Computed values

| Crystal | Symmetry | System | Method | Remark | Result |
|---|---|---|---|---|---|
| In2Cu2BiSb | P-4m2 | pressurized to 2 GPa | DFT (r2SCAN) | - | lattice parameter a 4.565 Å; unit-cell edge length c 6.428 Å; mass density 8.522 g/cm3; avg. NN distance r_NN 2.775 Å; minimum first-shell distance around In 2.742 Å; distance from In to its farthest first-shell neighbor 3.228 Å |
| KCuC2N2 | R-3m | - | hybrid DFT (HSE06) | doubtful: two programs disagree under PBEsol | lattice parameter a 4.360 Å |
| GaAlSTeSe | P1 | - | DFT (r2SCAN) | - | lattice parameter a 6.899 Å; cell parameter along the b axis 8.025 Å; unit-cell edge length c 10.51 Å; mass density 4.154 g/cm3; avg. NN distance r_NN 2.338 Å; minimum first-shell distance around Ga 2.210 Å |
| Ga2S2Te | R-3m | (0001) in-plane biaxial strain of -2% | r2SCAN+D3(BJ) | - | lattice parameter a 3.570 Å; unit-cell edge length c 28.34 Å; mass density 5.273 g/cm3; avg. NN distance r_NN 2.461 Å; minimum first-shell distance around Ga 2.342 Å; distance from Ga to its farthest first-shell neighbor 2.342 Å |
| ordered Sr0.5Ca0.5MgCu2 | P4/mmm | - | DFT (r2SCAN) | - | lattice parameter a 3.450 Å; unit-cell edge length c 26.52 Å; mass density 4.528 g/cm3; avg. NN distance r_NN 2.729 Å; minimum first-shell distance around Cu 2.465 Å; distance from Cu to its farthest first-shell neighbor 2.755 Å |
| Sn4Si9C | Cm | under uniaxial strain of +0.8% in the [001] direction | DFT (r2SCAN) | - | lattice parameter a 17.00 Å; cell parameter along the b axis 3.907 Å; unit-cell edge length c 9.889 Å; mass density 4.023 g/cm3; avg. NN distance r_NN 2.307 Å; minimum first-shell distance around C 1.935 Å |
| RbNiO6I | P312 | - | hybrid DFT (HSE06) | doubtful: two programs disagree under PBEsol | lattice parameter a 4.941 Å |
| Mn2Ge | P63/mmc | - | DFT-PBEsol | - | lattice parameter a 4.115 Å; unit-cell edge length c 4.987 Å; mass density 8.288 g/cm3; avg. NN distance r_NN 2.415 Å; minimum first-shell distance around Ge 2.376 Å; distance from Ge to its farthest first-shell neighbor 2.683 Å |